Compound  System  Functional  min. Y-N distance (centre to ligand) [angstrom]  Longest centre–ligand distance r_max(Y–N) [angstrom]  Smallest N–Y–N bond angle [°]  max. bond angle N-Y-N [°]
gaseous Y(NH2)3⁺  doublet, cation of: triamidoyttrium  ωB97X-D3(BJ)  2.075  2.209  72  108